Calculated properties

Crystal; Case; Functional; Remark; per-antisite average segregation energy relative to a bulk RhAl substitutional site (negative values favour segregation) [eV]
substitutional Rh on the Al site at the 52.2° Σ75 (3 -4 0)/(2 -11 10) asymmetric grain boundary in CsCl-type RhAl; lowest arrangement found, 6.01 antisite atoms per nm²; RPBE; "not checked against measurements; a lower structure may exist"; -0.78